* Mn2ZrGe2, (100) slab, slab thickness of about 8 Å, indexed in the ordered cell, Mn atoms nearest the surface replaced with Ni: r2SCAN meta-GGA calculated band gap 0.00 eV
* V2FePt3 (space group Cmmm), (010) surface, 11.3 Å film: GGA-PBEsol (remark: not the ground state; doubtful) calculated band gap 0.00 eV
* Cs4RhO4 (space group I4/m): sX-LDA (remark: not the ground state) calculated band gap 2.00 eV
* YScN2 (space group I41/amd), (001) surface, 9.3 Å film: DFT-LDA calculated band gap 0.00 eV
* Ti4Ru5Ge (space group P4/mmm): v2-sregTM calculated band gap 0.00 eV
* Rb2Li4Br5Cl (space group C2): HISS+SOC calculated band gap 5.86 eV
* Hf3Rh2In3 (space group P-62m): GGA-PBEsol calculated band gap 0.00 eV
* Ca2Cu2Ga(0 1 0) surface (space group C2/c), slab thickness = 8.3 Å: HSEsol calculated band gap 0.00 eV
* BaPdP(11-20) surface (space group P-6m2), slab thickness = 8.3 Å: HSE06 hybrid DFT calculated band gap 0.00 eV
* CoSn4(1 0 1) surface (space group P4/nbm), slab thickness = 8.3 Å: HSE06 hybrid DFT calculated band gap 0.00 eV
* ZrPd2Al5, (100) film, about 10 Å thick (on the ordered crystal's own axes), with In for the outermost Al: HSE06 hybrid DFT calculated band gap 0.00 eV
* AlNbCN(11-20) surface (space group P3m1), slab thickness = 9.7 Å: HSE06 hybrid DFT calculated band gap 0.00 eV
* ZnSnBi2(1 1 0) surface (space group I-42d), slab thickness = 9.1 Å: HSE12s calculated band gap 0.23 eV
* MnSnSe4 (space group P2/m), 2D sheet, 3-layer slab: TASK calculated band gap 0.00 eV
* Ir3Rh5(1 1 0) surface (space group P4/mmm), slab thickness = 5.7 Å: HISS calculated band gap 0.00 eV
* MgRh2Ni(1 0 0) surface (space group I-4m2), slab thickness = 7.5 Å: r2SCAN meta-GGA calculated band gap 0.00 eV
* Hf3Mo2Pd(0 1 0) surface (space group Cmmm), slab thickness = 20.6 Å: GGA-PBEsol calculated band gap 0.00 eV
* CsGdTe4(1 0 0) surface (space group P4/nbm), slab thickness = 6.8 Å: GGA-PBEsol calculated band gap 0.78 eV
* PtPdZn4, (100) slab, ≈8-Å-thick layer, indices in the ordered crystal's lattice basis: r2SCAN meta-GGA calculated band gap 0.00 eV
* Ta4C2SbAs(11-20) surface (space group P-6m2), slab thickness = 8.3 Å: HSE06 hybrid DFT calculated band gap 0.00 eV
* MgAsTe2Br (space group C2/m): GW (G0W0@r2SCAN) calculated band gap 1.56 eV
* Cd3ZnTe4 (space group I-42m): HSE06 hybrid DFT calculated band gap 1.78 eV
* La2CuSn6 (space group Amm2): HISS calculated band gap 0.00 eV
* AgCu2Al4 (space group I4mm): HSE06 hybrid DFT calculated band gap 0.00 eV
* Nb12Ga6BC5 (space group P-31m): revTPSS calculated band gap 0.00 eV
* TiVC(1 1 0) surface (space group I4_1md), slab thickness = 6.4 Å: GGA-PBEsol calculated band gap 0.00 eV
* NiAlGe(1 1 0) surface (space group F-43m), slab thickness = 7.9 Å: HSEsol calculated band gap 0.00 eV
* RaAs2O6(10-11) surface (space group P-31m), slab thickness = 13.9 Å: HISS calculated band gap 5.85 eV
* Pt3Ni2Al(0 1 0) surface (space group Cmmm), slab thickness = 5.8 Å: HSE06 hybrid DFT calculated band gap 0.00 eV
* TaWMo4Al2(11-20) surface (space group R-3m), slab thickness = 4.4 Å: GGA-PBEsol calculated band gap 0.00 eV
* RaCd2P2 (space group P-3m1), (11-20) surface, 6.6 Å film: r2SCAN meta-GGA calculated band gap 0.71 eV
* GaAl4P2As3(11-20) surface (space group R3m), slab thickness = 5.9 Å: HSE06 hybrid DFT calculated band gap 0.99 eV